DFT results

Formula, Symmetry, Functional, Result
copper ruthenium fluoride Cu3RuF8, "C2, #5", r²SCAN, nearest neighbours (Cu–F) 1.92 Å; nearest neighbours (Ru–F) 1.96 Å
C8H16Cu4I4S4, P4/n, r2SCAN+rVV10, nearest neighbours (C–H) 1.09 Å; nearest neighbours (C–S) 1.82 Å; nearest neighbours (Cu–S) 2.25 Å; nearest neighbours (Cu–I) 2.58 Å
Ba2Pt4Zn3In, P-4m2, r²SCAN, nearest neighbours (Pt–Zn) 2.58 Å; nearest neighbours (Pt–In) 2.69 Å; nearest neighbours (Ba–Zn) 3.38 Å
praseodymium magnesium silicide PrMgSi2, "I41/amd, #141", r²SCAN, nearest neighbours (Si–Si) 2.32 Å; nearest neighbours (Mg–Si) 2.77 Å; nearest neighbours (Pr–Si) 3.12 Å
intermetallic Y3ZnGa3, "C2/m, #12", r²SCAN, nearest neighbours (Zn–Ga) 2.53 Å; nearest neighbours (Ga–Ga) 2.57 Å; nearest neighbours (Y–Ga) 3.01 Å
intermetallic Pd14PtAg, "Amm2, #38", r²SCAN, nearest neighbours (Pd–Ag) 2.76 Å; nearest neighbours (Pd–Pd) 2.76 Å; nearest neighbours (Pd–Pt) 2.77 Å
ruthenium arsenide RuAs4, "P-1, #2", r²SCAN, nearest neighbours (As–As) 2.40 Å; nearest neighbours (Ru–As) 2.43 Å
intermetallic MgTa2Ru3, "P4/mmm, #123", r²SCAN, nearest neighbours (Ta–Ru) 2.62 Å; nearest neighbours (Mg–Ru) 2.80 Å
intermetallic ScRu5Ga4, "P4/mmm, #123", r²SCAN, nearest neighbours (Ru–Ga) 2.58 Å; nearest neighbours (Sc–Ru) 2.74 Å
Ce3AlC, Pm-3m, r²SCAN, nearest neighbours (Ce–C) 2.49 Å; nearest neighbours (Ce–Al) 3.53 Å
intermetallic Sc6PtSn2, "P-62m, #189", r²SCAN, nearest neighbours (Sc–Pt) 2.71 Å; nearest neighbours (Sc–Sn) 3.03 Å
Rb2TiMoN4, I-4, r²SCAN, nearest neighbours (Mo–N) 1.85 Å; nearest neighbours (Ti–N) 1.90 Å; nearest neighbours (Rb–N) 3.07 Å
Eu3SiO6, Cmc21, r²SCAN, nearest neighbours (Si–O) 1.64 Å; nearest neighbours (Eu–O) 2.23 Å
intermetallic ScZrCoZn, "P4mm, #99", r²SCAN, nearest neighbours (Zr–Co) 2.75 Å; nearest neighbours (Sc–Co) 2.79 Å; nearest neighbours (Sc–Zn) 2.87 Å
intermetallic Ca2MgPt4Ga3, "P-4m2, #115", r²SCAN, nearest neighbours (Pt–Ga) 2.49 Å; nearest neighbours (Mg–Pt) 2.61 Å; nearest neighbours (Ca–Pt) 3.15 Å
Zr2TiNiIr2Al3, Amm2, r²SCAN, nearest neighbours (Ni–Al) 2.43 Å; nearest neighbours (Ir–Al) 2.67 Å; nearest neighbours (Ti–Ir) 2.67 Å; nearest neighbours (Zr–Ir) 2.76 Å
intermetallic Ca4Cu2Al3, "C2/m, #12", r²SCAN, nearest neighbours (Cu–Al) 2.54 Å; nearest neighbours (Ca–Cu) 2.89 Å
Rb2In2As2O, "C2/m, #12", r2SCAN+rVV10, nearest neighbours (In–O) 2.08 Å; nearest neighbours (In–As) 2.67 Å; nearest neighbours (Rb–O) 3.05 Å
barium gallium silicide Ba5GaSi2, "I4/mcm, #140", r²SCAN, nearest neighbours (Si–Si) 2.45 Å; nearest neighbours (Ba–Si) 3.43 Å; nearest neighbours (Ba–Ga) 3.69 Å
strontium uranium hafnium sulfide SrUHfS6, "P-31c, #163", r2SCAN+rVV10, nearest neighbours (Hf–S) 2.53 Å; nearest neighbours (U–S) 2.55 Å; nearest neighbours (Sr–S) 2.99 Å
bismuth ruthenium fluoride BiRuF6, "R-3, #148", r²SCAN, nearest neighbours (Ru–F) 2.00 Å; nearest neighbours (Bi–F) 2.28 Å
thallium silver copper chloride Tl2AgCuCl5, "Cmc21, #36", r2SCAN+U+rVV10, nearest neighbours (Cu–Cl) 2.25 Å; nearest neighbours (Ag–Cl) 2.63 Å; nearest neighbours (Tl–Cl) 3.05 Å
ordered ScGa0.25Al0.75, "R-3m, #166", r²SCAN, nearest neighbours (Sc–Ga) 2.87 Å; nearest neighbours (Sc–Al) 2.88 Å
intermetallic CaYNi2, "Amm2, #38", r²SCAN, nearest neighbours (Ni–Ni) 2.35 Å; nearest neighbours (Y–Ni) 2.82 Å; nearest neighbours (Ca–Ni) 2.97 Å